DFT results

[r2SCAN+U] tetragonal FeAl₂O₄ (ferrous aluminate) (I4₁/amd), (001) face, top layer half a layer of Fe, then 2 O: depth of empty surface states below the conduction band minimum = 0.89 eV, direction-averaged surface stress (tensile positive) = 2.5 N/m
[DFT-r2SCAN] monoclinic TaVO₅ (P2₁/c), neutral missing vanadium atom, site 4e at 0.35 0.24 0.91, V-rich: E_form = 12.56 eV